Calculated properties

| Compound | Symmetry | System | Theory | Remark | Result |
|---|---|---|---|---|---|
| gaseous bis(acetylacetonato)zinc (Zn(acac)2) | - | C atom (bonded to 3 H and C; one of 4 alike), free molecule | r2SCAN on r2SCAN+rVV10 geometries | - | Bader charge on C in the ground state 0.02 e; Bader atomic charge q(C) in the core-hole final state, hole charge counted -1.14 e |
| a-In-Zn-O (cation ratio In:Zn = 1:3) | - | O atom (bonded to 4 Zn at 1.98 to 2.02 Å), quenched, defect-free, sample ID 1 | LAK on r2SCAN geometries | such values missed their lab check; a learned potential made the glass | nuclear quadrupole coupling constant C_Q of ¹⁷O -2.26 MHz |
| amorphous InGaZnO4 of low density (5.24 g/cm³) | - | In atom (bonded to 6 O; 3.02 Å from the defect) at an O vacancy holding two H (charge +2; as one H on metal and a hydroxyl; the missing O was bonded to 2 Ga and 1 Zn; nearest metals Ga at 1.9 Å, Ga at 1.9 Å, Zn at 2.6 Å, In at 3.6 Å and Ga at 3.8 Å) | LAK on r2SCAN geometries | such values missed their lab check, which had only other elements; a learned potential made the glass | ¹¹⁵In nuclear quadrupole coupling constant (C_Q) -282 MHz |
| bare Rh(111) surface | - | O atom (bonded to C, and to Rh of the surface; accepting an H bond from O) of intact adsorbed hexafluoroacetylacetone (enol), coverage = 1.01/nm2 | r2SCAN on r2SCAN+rVV10 geometries | - | Bader charge on O in the ground state -1.06 e; Bader atomic charge q(O) in the core-hole final state, hole charge counted -0.70 e; number of electrons gained by the adsorbate on core-hole formation from Bader analysis, which overestimates the charge transfer 0.73 |
| amorphous Al₂O₃ with 7.2 OH per 100 Å² of surface | - | Mo(CO)6 adsorbed on a full inhibitor layer of acetic acid (bound by AcOH + OH* → C2H3O2* + H2O; 5.4 per nm²), less one molecule per cell,, 1.11 nm² of surface per supercell | transition-state theory on optB88-vdW//r2SCAN+rVV10 | not checked against measurements; one patch of a glass that a learned potential made; the reference layer relaxed to a lower form; the slab has a lower form; with estimated vibrations | Arrhenius desorption activation energy of the intact molecule at 250 °C 0.77 eV; log10 of the molecular desorption rate constant in s⁻¹ at 150 °C 7.3; log10 of the molecular desorption rate constant in s⁻¹ at 250 °C 9.0; log10 of the molecular desorption rate constant in s⁻¹ at 350 °C 10.2 |
| hydroxylated monoclinic HfO₂(001), with 7.6 bridging OH per nm² | - | etch step *Hf + *OH + HF(g) + H2O(g) → *Hf-F + H2O(g) + H2O(g) (HF turning OH into H2O, with H2O as the proton's relay), periodic surface cell, 1.06 nm² in area | ωB97M-V//r2SCAN+rVV10 | not checked against measurements | co-adsorption energy of both molecules before reaction (negative if bound) -1.49 eV; overall reaction energy, separated reactants to separated products 0.26 eV; reaction energy from the separated reactants to the adsorbed products, before desorption -1.62 eV |
| amorphous WO₃, OH coverage 4.1 nm⁻² (native WOx model) | - | inhibitor layer of pyridine (bound by pyridine + H* → C5H6N*), 1.46 nm² of surface per supercell | ωB97M-V//r2SCAN+rVV10 | r2SCAN+rVV10 missed its lab check on layers' densities and losses; one patch of a glass that a learned potential made; this layer may not form | coverage-dependent reaction energy per added molecule (0 to 0.7 molecules per nm²) -1.32 eV |
| InGaZnO4 (R3m) with Ta on 25% of the In sites (3.1×10²¹ cm⁻³) | - | crystal with Ga and Zn in separate layers, periodic array of neutral dopants, at the undoped r2SCAN lattice, no spin-orbit coupling | LAK on r2SCAN geometries | not checked against measurements | energy shift upon doping of the lowest majority-spin level of the split conduction band minimum -0.010 eV; spectral weight of the lowest majority-spin level of the split conduction band minimum 89 %; doping-induced shift of the second-lowest sublevel of the split conduction band edge (majority spin) 0.980 eV; spectral weight of the second-lowest level into which the conduction band edge splits (majority spin) 9 % |
| slab model of the monoclinic ZrO₂ (101) surface (P21/c, free-standing, 12 cation layers) | - | clean slab | one-shot HSE06 on r2SCAN+rVV10 orbitals and geometries | not checked against measurements | surface formation energy (mean of both faces) 1.57 J m⁻²; total energy relative to the bulk m-phase (P21/c) 340.1 meV per cation |
| a-Ga-Zn-O (cation ratio Ga:Zn = 1:2) | - | Ga atom (bonded to 4 O; 2.80 Å from the defect) at interstitial H (charge +1; as a hydroxyl; nearest metals Ga at 2.4 Å, Zn at 2.5 Å, Zn at 2.6 Å, Ga at 2.8 Å and Zn at 3.1 Å) | r2SCAN | such values missed their lab check; a learned potential made the glass | ⁷¹Ga C_Q -8.9 MHz; electric-field-gradient (EFG) asymmetry η 0.27 |
| amorphous SiO₂ with 4.1 OH per 100 Å² of surface | - | trichloro(cyclopentadienyl)hafnium adsorbed on a full inhibitor layer of acetic acid (bound by AcOH + OH* → C2H3O2* + H2O; 3.4 per nm²), less one molecule per cell,, 1.45 nm² of surface per supercell | transition-state theory on r2SCAN+rVV10 | not checked against measurements; one patch of a glass that a learned potential made; the slab has a lower form; with estimated vibrations | Arrhenius desorption activation energy of the intact molecule at 250 °C 0.90 eV; log10(A_des / s⁻¹) for molecular desorption at 250 °C 17.8; log10 of the molecular desorption rate constant in s⁻¹ at 150 °C 7.1; log10 of the molecular desorption rate constant in s⁻¹ at 250 °C 9.2; log10 of the molecular desorption rate constant in s⁻¹ at 350 °C 10.6 |
| the gas-phase dissociative electron attachment e⁻ + AlMe2I → AlMeI⁻ + CH3 | - | - | r2SCAN-D4//ωB97X-D3(BJ) | not checked against measurements | thermochemical threshold at 0 K 1.63 eV |
| Al–O bond cleavage in Al(OH)₂(H₂O)-OAl(OH)₂(H₂O) (a cluster model of Al₂O₃) by H₃PO₄ in aqueous solution | - | 3 additional explicit water molecules, 1 M etchant, pathway in which the metal first binds the incoming group | LC-ωPBE-D3(BJ)/SMD//B3LYP-D4 | this method missed its lab check; the change with temperature is unreliable; the metal has fewer neighbors than in many solids, so may react far more easily than its film; the metal may hold too few waters; ωB97M-V's barriers on metals are below measured ones; forms with a further bridge, which can be much lower, were left out | log10 k (Eyring, per bond, k in s⁻¹, 80 °C, 1 M etchant) 5.3; log10 k (Eyring, per bond, k in s⁻¹, 160 °C, 1 M etchant) 6.7 |
| Si₀.₅Ge₀.₅(100)(2×1) with two H per dimer (one on each atom) | - | etch step (*Ge)2Si(OH)2 + H2O(g) + H2O(g) → (*Ge)Si(OH)3 + *GeH + H2O(g) (H2O breaking the Si-Ge back bond, with a second H2O as the proton's relay; once the site has reacted with 1 H2O), at the silicon atom that originally has 1.64 and 1.65 Å Si-O bonds and 2.38 and 2.39 Å Si-Ge bonds, losing the 2.38 Å bond, 1.22 nm² per cell | rev-vdW-DF2//r2SCAN+rVV10 | not checked against measurements; one random arrangement of the alloy | co-adsorption energy of the two reactant molecules (negative if bound) -1.04 eV; overall reaction energy (isolated reactants to isolated products) -0.64 eV; reaction energy from separated reactants to adsorbed products -0.88 eV; energy required to desorb the volatile reaction product 0.25 eV |
| gaseous CoH(CO)2 | - | name: dicarbonylhydridocobalt | PBE0-D3(BJ)//ωB97X-D3(BJ) | not checked against measurements; the double hybrid and the other functionals disagree | EA_adiab 1.34 eV; anion vertical detachment energy 2.08 eV |
| Y2Cu2In | P4/mbm | r2SCAN structure | HSE06 | - | ballistic-limit conductance per cross-sectional area, current crossing the (001) plane 0.640 ×10¹⁵ S/m²; ballistic-limit conductance per cross-sectional area, current crossing the (100) plane 0.444 ×10¹⁵ S/m²; ballistic-limit conductance per cross-sectional area, current crossing the (110) plane 0.426 ×10¹⁵ S/m²; ballistic-limit conductance per cross-sectional area, current crossing the (101) plane 0.651 ×10¹⁵ S/m²; ballistic-limit conductance per cross-sectional area, current crossing the (111) plane 0.635 ×10¹⁵ S/m² |
| silicon | Fd3̄m | ordered alloy with Ti substituting for 1 of 16 Si atoms, charge-neutral Si₁₅Ti cell with F4̄3m symmetry, under [111] uniaxial tensile stress, remaining stresses zero | r2SCAN | on a k-mesh that may miss the band edges | calculated HOMO–LUMO gap under 0% tensile strain (zero if the dopant introduces carriers) 0.61 eV; calculated HOMO–LUMO gap under 1% tensile strain (zero if the dopant introduces carriers) 0.61 eV; calculated HOMO–LUMO gap under 2.5% tensile strain (zero if the dopant introduces carriers) 0.60 eV; calculated HOMO–LUMO gap under 5% tensile strain (zero if the dopant introduces carriers) 0.54 eV; calculated HOMO–LUMO gap under 7.5% tensile strain (zero if the dopant introduces carriers) 0.46 eV; calculated HOMO–LUMO gap under 10% tensile strain (zero if the dopant introduces carriers) 0.37 eV |
| F on O's site in amorphous In-Ga-Zn oxide (In:Ga:Zn = 10:1:1) | - | at an O site originally bonded to Ga at 1.84 Å, In at 2.04 Å, In at 2.14 Å | HSE06 | a learned potential made the glass; not checked against measurements; one site in one model | reaction energy E_r for occupying the vacant O site from ½F₂ (charge state going from 0 to +1, electron chemical potential at the CBM, negative if downhill) -4.00 eV; reaction energy E_r for occupying the vacant O site from ½F₂ (charge state going from +2 to +1, electron chemical potential at the CBM, negative if downhill) -3.88 eV |
| single Mo adatom on Ta(110) with Bi in a quarter of its top layer | - | - | RPBE | the same calculation in r2SCAN+rVV10 missed its lab check on metal adatoms; the adatom is metastable, as it's lower once it enters or rearranges the surface; the adatom is partly embedded, or the surface buckles under it; the added element's arrangement is assumed | E_ads (vs. isolated atom, negative = bound) -4.029 eV |
| wurtzite-structure GaN containing 12.5 at.% magnesium and 12.5 at.% silicon relative to total cations | - | fully relaxed, one Ga₃₆Mg₆Si₆N₄₈ SQS, uniform switching through the layered hexagonal (P6_3/mmc) structure | PBEsol | not checked against measurements | ferroelectric switching energy barrier 395.9 meV per formula unit; ΔE(reversed − initial), same dopant site occupancy 1.5 meV per formula unit; half the switched polarization along c 134.3 μC/cm2 |
| F at the coincidence interface of Ir(111) with Ta-terminated WC-type TaN(0001) | - | one solute atom per 1.02 nm², matched at 16:13 surface cells, rotated by 13.9°, TaN strained by 2.7% and 2.7% | RPBE | the same calculation in r2SCAN missed its lab check; an idealized interface, with no sites tried inside the TaN; the conductor would break within itself first | solute-induced change in the work of separation per solute atom in the Rice-Wang model, solute on the TaN side after fracture (negative = embrittling) -2.91 eV |
| ML GeS (structure type: SnS) | - | at -2% strain along the zigzag axis with the other axis held, in a form with no polar shift, on the polar form's lattice | PBEsol | not checked against measurements | ΔE vs. the polar structure 101.80 meV per 4-atom cell |
| Zn in place of one Ir atom in the top plane of the Ir(111) surface | - | - | BEEF-vdW on rescaled rev-vdW-DF2 geometries | the same calculation in rev-vdW-DF2 missed its lab check on pure metals | E_sub (Zn replacing Ir, solid Zn and Ir as references) -0.76 eV; E_seg (vs. equivalent site 4.4 Å deep, negative when this site is preferred) -0.91 eV |
| (0001) graphite surface | - | one impact of a neutral 5 eV Ar atom, approach at 45° from perpendicular, extrapolated incoming path passing two first-layer C atoms at 1.47 and 0.92 Å, target temperature 0 K, depth increasing inward from the highest host atom | r2SCAN molecular dynamics | the total energy wasn't well conserved; one trajectory, not a mean | projectile kinetic energy E_k at time 80.6 fs 2.48 eV; projectile kinetic energy E_k at time 98.8 fs 2.64 eV; projectile kinetic energy E_k at time 117 fs 2.72 eV; projectile kinetic energy E_k at time 135.2 fs 2.74 eV; projectile kinetic energy E_k at time 153.3 fs 2.75 eV |